Calculated properties

PbMgAg2Pt2 (Imm2, #44)
functional: LAK
remark: doubtful: it includes the strain energy of another functional's geometry
enthalpy of mixing ΔH_mix from the Imma end members PtAgPb and PtAgMg: 23.80 meV per atom